First-principles data

GGA-PBE predicts that an isolated sheet of MoWS2Se2 has an E_vac − E_VBM of 5.47 eV.